Calculated properties

compound, symmetry, case, theory, remark, calculated band gap [eV], observed
Ni₂YP₂, Fddd, -, r²SCAN, -, 0.0, -
SnSe₂, R-3m, keeping the ZrSe₂ lattice, r2SCAN+rVV10, -, 0.5, unstrained SnSe2 (P-3m1): band gap 1.05 eV (approximate value)
C₁₈H₁₂P₄, P-1, -, HSE06+D3(BJ), -, 1.3, -
Al₂In₆O, Fm-3m, keeping the Sc₆Al₂O lattice, PBEsol, -, 0.0, -
Hg₂Cd₅Te₇, R3m, -, MS-PBEl, -, 0.1, -
Ag₂GeS₂Te, Imm2, [001]–[100] shear strain: +1.5%, PBEsol, doubtful: the gap is so narrow that the bands may be crossed or inverted, 0.0, -
C₅H₉NO₆S, P-1, +3% [001] uniaxial strain, DD-r2SCANH, -, 6.9, -
Ta₃Ni₂Pt₃Co, Imm2, -, PBEsol, doubtful: the cell isn't fully relaxed, 0.0, -